Calculated properties

Q: What does a mean-field microkinetic model on optB88-vdW//rev-vdW-DF2 (worse than guessing on published processes) give for thermal ALD of ScSi on Sc/Si-terminated ScSi(010) (axes c < a < b) from ScBr3, then Si2Cl6, then H2 (doses: 10 Pa for 2 s then 100 Pa for 10 s then 100 Pa for 10 s, with 5 s purges) (remark: this model missed its lab check; the model has no silicide that is richer in Si; some by-products' volatility is assumed; no growth of ScSi, with solid ScCl3 favoured; that may be false, as this functional puts deposition too far uphill)?
A: The net number of Sc atoms deposited per unit area per cycle at 100 °C is 0.00 atoms/nm², the net number of Sc atoms deposited per unit area per cycle at 200 °C is 0.00 atoms/nm² and the net number of Sc atoms deposited per unit area per cycle at 300 °C is 0.00 atoms/nm².